DFT results

Calculations on Te substituting for Se in SbSeCl in P63mc (1 in 18) with rVV10 yield a theoretical max. energy gap near E_F of 0.750 eV and a theoretical electronic gap between occupied and empty levels of 0.750 eV. Calculations on the (110) surface of BaZnIn4 in Cmcm (9.0 Å film) with r2SCAN meta-GGA (remark: doubtful) yield an average DOS within approximately ±0.2 eV of the Fermi level of 0.368 states/eV per atom. Calculations on the (110) surface of Rb2LaOsO6 in Fm-3m (6.0 Å film) with DFT (PBEsol) yield a work function Φ of 3.37 eV. Calculations on Tl4Br3At in Cmmm with HISS yield a theoretical max. energy gap near E_F of 2.635 eV and a theoretical electronic gap between occupied and empty levels of 2.635 eV. Calculations on ZrFeNi4 in F-43m with WC yield an average DOS within approximately ±0.4 eV of the Fermi level of 1.150 states/eV per atom, an electron spin polarization in an energy window around E_F of -57.71 % and a largest on-site spin moment of 2.726 Bohr magnetons. With DFT (PBEsol), we obtain for Sr5SSe4 in I4/mmm a heat of formation of -2.10 eV/atom. Calculations on MgLaNi₂P₂(11-20) surface in P-3m1, no. 164 (4.0 Å film) with PBEsol+DMFT yield a largest long-lived d-shell local moment in the paramagnetic state of 0.050 Bohr magnetons, a largest unscreened (instantaneous) d-shell local moment of 0.947 Bohr magnetons and a quasiparticle mass renormalisation of 1.165. With SevenNet-l3i5 (machine-learned potential), we obtain for neutral P_{Al} (site 2 of 2) in InAl₄P₂As₃ in I-4m2, no. 119 (30-atom cell, from the pure elements) a defect formation energy of 2.08 eV. With DFT (PBEsol), we obtain for a (110)-oriented film of MnPtCuAl (about 11 Å thick, with Cd for the outermost Al) a net spin moment of 0.96 μB/atom. With DFT (PBEsol), we obtain for neutral Va_{As} (next to 2 Cd and 6 Zn) in CsCdZn₃As₃ in Pmm2, no. 25 (32-atom cell, from the pure elements) a defect formation energy of 0.90 eV. Calculations on a neutral In-on-Ga antisite in InGa2Al2N5 in Imm2 (30-atom cell, from the pure elements) with r²SCAN+rVV10 yield a defect formation energy of 1.44 eV. Calculations on Sc₄TiN₅(110) surface in I4/mmm, no. 139 (8.8 Å film) with HSE06 hybrid DFT yield an average DOS within approximately ±0.2 eV of the Fermi level of 0.111 states/eV per atom.